Simulation summary

Within HSE06, Al6 Cs5 F30 Li3 Ti1 (space group Cm) is found to have a calculated energy gap of 6.60 eV.

Nb1 O2 Tl1 Y1 (space group P-1) was studied in r2SCAN, where its volume equals 17.1 Å^3/atom.

Cu3AlO6 (space group P-3m1) was studied in r2SCAN, where its volume equals 9.9 Å^3/atom.

Within r²SCAN+rVV10, the (100) facet of lead polonide (space group Fm-3m) is found to have an ionisation energy of 4.61 eV.

As3 Hf5 Ta1 (space group Pnnm) was studied in r2SCAN, where its volume equals 19.1 Å^3/atom.

Ba1 Co2 O5 Ru1 (space group R-3m) was studied in r²SCAN+U, where its calculated energy gap equals 0.00 eV.

Within r2SCAN, Cu1 Ni1 Ru1 Zn3 (space group Amm2) is found to have a modulus of elasticity in shear of 67 GPa and an elastic modulus of 178 GPa.

SrLa2MnO6 (space group P21/c) was studied in r²SCAN+U, where its volume equals 14.0 Å^3/atom.

Within r2SCAN, ScMg2Si2 (space group Cmmm) is found to have a magnetization M of 0.00 Bohr magnetons per atom.

Within r²SCAN+rVV10, Pt2 S6 Si1 Ti1 (space group C2/m) is found to have a volume of 20.7 Å^3/atom.

N16 Ti3 V4 Zn9 (space group P-4) was studied in r2SCAN, where its compression modulus equals 172 GPa.

Zn2MnWS6 (space group P1) was studied in r²SCAN+rVV10, where its formation enthalpy equals -0.84 eV/atom.